Formula  Theory  Bond distance d(B–H) (reactant 2, reacting bond) [Å]  B-H Mayer BO (reacting bond, reactant 2)  Hirshfeld atomic charge q(B) in the second reactant [e]
bimolecular gas-phase exchange IrH₂F₄ + BH₃ → IrH₃F₃ + BH₂F  ωB97X-D3(BJ)  1.20  0.98  0.18